{"compound": "Sc2CuGa", "space_group": "#225", "method": "r2SCAN", "heat of formation [eV per atom]": -0.5}
{"compound": "NaAgSrBr4", "space_group": "#74", "method": "r2SCAN+rVV10", "heat of formation [eV per atom]": -1.6}
{"compound": "Ba5Pt2Au", "space_group": "#63", "method": "r2SCAN", "heat of formation [eV per atom]": -0.7}
{"compound": "MgMn2O4", "space_group": "#8", "method": "r2SCAN+U", "heat of formation [eV per atom]": -2.3}
{"compound": "cubic perovskite RbPaO3", "method": "r2SCAN", "heat of formation [eV per atom]": -3.4}
{"compound": "C4H9NO2S", "space_group": "#2", "method": "r2SCAN+rVV10", "heat of formation [eV per atom]": -0.4}
{"compound": "LaSbO4", "space_group": "#88", "method": "r2SCAN", "heat of formation [eV per atom]": -2.5}
{"compound": "C14H11NO2", "space_group": "#2", "method": "r2SCAN+rVV10", "heat of formation [eV per atom]": -0.1}